First-principles data

According to r2SCAN+rVV10, the mercury neptunium bromide HgNp2Br8 [#12] has an electron density of states mass of 9.2 m_e, an effective density of conduction states at 300 K of 7e+20 per cm³, a distance to the next conduction band of its spin of 0.00 eV, a hole mass of 0.80 m_e, a hole density of states mass of 1.2 m_e and an effective density of valence states at 300 K of 3.4e+19 per cm³.

According to r2SCAN+rVV10, K2ReI4Cl2 [C2/m] has an electron density of states mass of 6.2 m_e, an effective density of conduction states at 300 K of 3.8e+20 per cm³, a distance to the next conduction band of its spin of 0.07 eV, a hole mass of 1.8 m_e, a hole density of states mass of 2.5 m_e and an effective density of valence states at 300 K of 9.7e+19 per cm³.

At the r2SCAN+rVV10 level, C20H30F6FeP [#12] shows an electron density of states mass of 16 m_e, an effective density of conduction states at 300 K of 1.5e+21 per cm³, a distance to the next conduction band of its spin of 2.04 eV, a distance to the conduction bottom of the other spin of 1.34 eV, a hole density of states mass of 11 m_e and an effective density of valence states at 300 K of 9.1e+20 per cm³.

According to r2SCAN meta-GGA, the calcium manganese phosphide Ca5MnP4 [#8] has an electron density of states mass of 0.69 m_e, an effective density of conduction states at 300 K of 1.4e+19 per cm³, a distance to the next conduction band of its spin of 0.26 eV, a hole mass of 2.9 m_e, a hole density of states mass of 4.4 m_e and an effective density of valence states at 300 K of 2.3e+20 per cm³.

According to r2SCAN+rVV10, RbScGeS4 [P21/m] has an electron density of states mass of 1.8 m_e, an effective density of conduction states at 300 K of 6.1e+19 per cm³, a distance to the next conduction band of 0.29 eV, a hole mass of 1.3 m_e, a hole density of states mass of 5.2 m_e and an effective density of valence states at 300 K of 3e+20 per cm³.

According to r2SCAN meta-GGA, the silver vanadium fluoride Ag7VF12 [#148] has an electron density of states mass of 11 m_e, an effective density of conduction states at 300 K of 9.4e+20 per cm³, a distance to the next conduction band of its spin of 0.00 eV, a distance to the conduction bottom of the other spin of 0.49 eV, a hole mass of 3.2 m_e and a hole density of states mass of 5.4 m_e.

At the r2SCAN+rVV10 level, the cesium cerium samarium sulfide Cs2CeSm2S6 [#12] shows an electron density of states mass of 33 m_e, an effective density of conduction states at 300 K of 4.8e+21 per cm³, a distance to the next conduction band of 0.15 eV, a hole mass of 2.0 m_e, a hole density of states mass of 3.9 m_e and an effective density of valence states at 300 K of 1.9e+20 per cm³.

At the r2SCAN meta-GGA level, BaMo2O5(SeO3)2 [#36] shows an electron density of states mass of 3.5 m_e, an effective density of conduction states at 300 K of 1.6e+20 per cm³, a distance to the next conduction band of 0.02 eV, a hole mass of 6.9 m_e, a hole density of states mass of 6.2 m_e and an effective density of valence states at 300 K of 3.9e+20 per cm³.

At the r2SCAN+U level, the potassium sodium uranium bromide KNa2UBr6 [#146] shows an electron density of states mass of 12 m_e, an effective density of conduction states at 300 K of 9.9e+20 per cm³, a distance to the next conduction band of its spin of 0.01 eV, a distance to the conduction bottom of the other spin of 0.22 eV, a hole density of states mass of 33 m_e and an effective density of valence states at 300 K of 4.7e+21 per cm³.

At the r2SCAN+rVV10 level, the cesium erbium yttrium selenide Cs4ErY3Se8 [#166] shows an electron density of states mass of 1.1 m_e, an effective density of conduction states at 300 K of 2.9e+19 per cm³, a distance to the next conduction band of 0.00 eV, a hole mass of 0.75 m_e, a hole density of states mass of 1.5 m_e and an effective density of valence states at 300 K of 4.8e+19 per cm³.

According to r2SCAN meta-GGA, Rb3Lu(AsO4)2 [#164] has an electron density of states mass of 0.43 m_e, an effective density of conduction states at 300 K of 7.1e+18 per cm³, a distance to the next conduction band of 1.65 eV, a hole mass of 3.9 m_e, a hole density of states mass of 5.0 m_e and an effective density of valence states at 300 K of 2.8e+20 per cm³.

According to r2SCAN meta-GGA, Pb4Pt2Sb2O13 [#44] has an electron density of states mass of 0.33 m_e, an effective density of conduction states at 300 K of 4.8e+18 per cm³, a distance to the next conduction band of 0.51 eV, a hole mass of 1.1 m_e, a hole density of states mass of 1.1 m_e and an effective density of valence states at 300 K of 2.8e+19 per cm³.

At the r2SCAN+U+rVV10 level, the rubidium potassium titanium chloride Rb2KTiCl6 [#71] shows an electron density of states mass of 3.1 m_e, an effective density of conduction states at 300 K of 1.4e+20 per cm³, a distance to the next conduction band of its spin of 0.02 eV, a distance to the conduction bottom of the other spin of 0.62 eV, a hole mass of 5.9 m_e and a hole density of states mass of 3.1 m_e.

At the r2SCAN+rVV10 level, the strontium cerium zirconium arsenide Sr3Ce2ZrAs6 [#12] shows an electron density of states mass of 12 m_e, an effective density of conduction states at 300 K of 1e+21 per cm³, a distance to the next conduction band of 0.00 eV, a hole mass of 0.90 m_e, a hole density of states mass of 1.5 m_e and an effective density of valence states at 300 K of 4.7e+19 per cm³.

At the r2SCAN+rVV10 level, the potassium strontium yttrium bromide KSr2YBr8 [#10] shows an electron density of states mass of 12 m_e, an effective density of conduction states at 300 K of 1e+21 per cm³, a distance to the next conduction band of 0.00 eV, a hole mass of 15 m_e, a hole density of states mass of 11 m_e and an effective density of valence states at 300 K of 9.6e+20 per cm³.

According to r2SCAN+U, PbCo3(CO3)4 [#155] has an electron density of states mass of 25 m_e, an effective density of conduction states at 300 K of 3.2e+21 per cm³, a distance to the next conduction band of its spin of 0.09 eV, a distance to the conduction bottom of the other spin of 0.06 eV, a hole mass of 3.7 m_e and a hole density of states mass of 2.9 m_e.